Computed values

Compound & Space group & Case & Method & Remark & Result & observed \\
\hline
trigonal Br$_6$Mo & P$\bar{3}$1m & P = 3 GPa & PET-MAD-S 1.6+D3(BJ) (machine-learned potential) & - & wavenumber of the lowest-lying optical phonon at the Brillouin zone centre (negative if imaginary) 62.84 cm⁻¹ & - \\
Ca2CdZn3Se6 & P3m1 & - & GGA-PBEsol & doubtful & average high-frequency dielectric constant 6.241; orientationally averaged refractive index in the long-wavelength limit 2.498 & - \\
hexagonal CaMg$_6$Y & P$\bar{6}$m2 & - & GGA-PBEsol & without LO-TO splitting & highest optical phonon frequency at Γ 243 cm⁻¹ & - \\
GaAlAsSb & Pmc21 & - & MVS & - & calculated minimum direct energy gap 1.209 eV & - \\
tetragonal CuNb$_2$Sb$_3$ & P$\bar{4}$m2 & - & r²SCAN & - & lattice parameter a 3.762 angstrom; c 8.409 angstrom; density 8.577 g/cm³; average nearest-neighbor distance 2.791 angstrom; minimum distance from Nb to its nearest neighbors 2.856 angstrom; longest Nb bond length in the first coordination shell 3.009 angstrom & - \\
RbBeP & P-6m2 & - & r²SCAN & - & E$_{form}$ -0.50 eV per atom & - \\
hexagonal GaInSSe & P6$_3$mc & - & r2SCAN+D3(BJ) & - & V/N 25.4 A^3/atom & - \\
rhombohedral BiLuO$_3$ & R$\bar{3}$ & - & r²SCAN & - & density 9.643 g/cm³; average nearest-neighbor distance 2.202 angstrom; lattice parameter a 5.924 angstrom; ⟨d⟩ from the Lu site to its 6 NNs 2.245 angstrom & - \\
cubic AuNi$_4$Sc & F$\bar{4}$3m & +3.6% uniaxial strain parallel to [111] & rev-vdW-DF2 & - & mean density of states in a window of roughly ±0.2 eV centred on E$_F$ 1.083 states/eV per atom; strain energy per atom 11.49 meV atom⁻¹; stress along the uniaxial loading direction (positive for tension) 7.558 GPa & - \\
cubic nickel disilicide & Fm$\bar{3}$m & +2.4% biaxial strain parallel to (111) & LDA & - & calculated band-gap energy 0.00 eV & - \\
KBaAs & F-43m & - & WC & doubtful & hole conductivity effective mass (directional harmonic mean) 1.186 m0 & - \\
L12 Fe$_3$Ga & - & - & LDA & - & wavenumber of the lowest-lying optical phonon at the Brillouin zone centre (negative if imaginary) 195.9 cm⁻¹ & - \\
MgSnHg2S4 & Cm & - & GGA-PBEsol & - & density 6.045 g/cm³; average nearest-neighbor distance 2.519 angstrom; lattice parameter a 14.91 angstrom; length of lattice vector b 4.028 angstrom; c 6.846 angstrom; β angle of the conventional unit cell 116.0 degrees & - \\
rhombohedral Br$_6$CdLi$_2$Sn & R3 & +1.5% biaxial strain parallel to (10$\bar{1}$0) & r²SCAN & without LO-TO splitting & highest optical phonon frequency at Γ 222 cm⁻¹ & - \\
tetragonal AgAsGa$_2$Se$_2$ & I$\bar{4}$m2 & - & r2SCAN+SOC & - & E$_{form}$ -0.49 eV per atom & - \\
orthorhombic Bi$_2$GeO$_5$ & Cmc2$_1$ & -0.75% biaxial strain parallel to (100) & r²SCAN & - & calculated minimum direct energy gap 3.209 eV & Bi2GeO5 (orthorhombic, Cmc21): optical gap = 3.35 eV (powder, nanostructure, from absorption edge near 370 nm, nanosheet microflowers, UV-vis diffuse reflectance) \\
rhombohedral AsCdGaS & R3m & +1% biaxial strain parallel to (0001) & GW (G0W0 from HSE06) & - & calculated minimum direct energy gap 1.706 eV & - \\
hexagonal C$_2$SiTi & P6$_3$mc & - & GGA-PBEsol & doubtful & average high-frequency dielectric constant 14.92; direction-averaged lattice contribution to the thermal conductivity at 300 K 71.35 W/(m K); κ$_L$ perpendicular to c at 300 K 86.12 W/(m K); κ$_{ph}$ ∥ c at 300 K 41.83 W/(m K); mean κ$_{lat}$ of the monoisotopic crystal at T = 300 K 75.97 W/(m K); orientationally averaged refractive index in the long-wavelength limit 3.863 & - \\
Sc2GaN3 & P3m1 & on the lattice of In2GaN3 & GGA-PBEsol & - & wavenumber of the lowest-lying optical phonon at the Brillouin zone centre (negative if imaginary) 98.26 cm⁻¹ & - \\
rhombohedral Al$_4$In$_3$Sb$_7$ & R3m & - & r²SCAN & - & density 4.864 g/cm³; average nearest-neighbor distance 2.705 angstrom; lattice parameter a 4.480 angstrom; c 76.89 angstrom; ⟨d⟩ from the Sb site to its 4 NNs 2.745 angstrom & - \\
tetragonal Al$_2$IrPt & I$\bar{4}$m2 & - & GGA-PBEsol & - & bulk resistivity × MFP, directional mean 11.10 10⁻¹⁶ Ω m²; in-plane ρλ product 10.73 10⁻¹⁶ Ω m²; c-axis resistivity–mean free path product 11.91 10⁻¹⁶ Ω m²; Poisson's ratio (Voigt–Reuss–Hill average) 0.418 & - \\
tetragonal platinum(II) oxide & - & - & GGA-PBEsol & - & mean density of states in a window of roughly ±0.4 eV centred on E$_F$ 0.286 states/eV per atom; arithmetic mean of the Voigt and Reuss shear moduli 40.34 GPa; Young's modulus (Voigt–Reuss–Hill average) 113.9 GPa; second-order elastic constant C$_{11}$ 268.3 GPa; second-order elastic constant C$_{12}$ 149.2 GPa; second-order elastic constant C$_{13}$ 200.8 GPa & - \\
PF5 & P63/mmc & - & r2SCAN+D3(BJ) & doubtful: two programs disagree under rVV10 & V/N 12.9 A^3/atom & - \\
trigonal C$_4$Hf$_2$SiTi & P3m1 & - & GGA-PBEsol & - & m$_e$* 0.50 m0 & - \\